First-principles data

When SiCl3* → SiCl2* + Cl* on the Mo/Si-terminated (110) surface of tetragonal MoSi2 is calculated with RPBE//rev-vdW-DF2 (remark: not checked against measurements), the reaction energy E_rxn, non-interacting separate adsorbates is -0.32 eV. We ran HISS on C substituting for O, with H added, near the a-SiO2/a-InGaZnO4 interface (in the amorphous InGaZnO4, 1.7 Å away from interface 1) (remark: one site in one model; includes a wider rearrangement of the stack; an unsure charge correction; its depth differs with its charge; the passivant doesn't stay bonded at the defect; a nearby site is lower; a lower state of another sort isn't counted; not checked against measurements) and found that its binding energy Eb referenced to an isolated H atom, positive for a bound state, for the Fermi level at the valence band maximum of amorphous InGaZnO4 is 6.06 eV and its energy released on binding a free H atom, with the Fermi level at mid-gap of amorphous InGaZnO4 is 4.28 eV. We ran finite-field PBEsol on those unreacted Ge-H bonds that were held in place (2 per cell) around the step Si-H* + Hf(NMe2)4 → Si-Hf(NMe2)3* + HNMe2 on Si0.5Ge0.5(100)-(2×1), with one H on each dimer atom (1.2 nm² cell) (remark: not checked against measurements; one random arrangement of the alloy; the product may have lower forms; each bond is taken as a local mode) and found that its total integrated IR intensity of their stretching bands after the step (out-of-plane polarization) is 37 km/mol. When Sn at the Si position in Ni3Si in Pm-3m, No. 221 (chemical potentials bounded by the elemental phases or spontaneous vacancy formation, competing compounds not considered) is calculated with optB86b-vdW on r2SCAN geometries (remark: not checked against measurements), the defect formation energy of dissolved Sn, Ni-rich chemical potentials, bulk Sn reference is -0.33 eV and the defect formation energy of dissolved Sn, Si-rich chemical potentials, bulk Sn reference is 1.48 eV.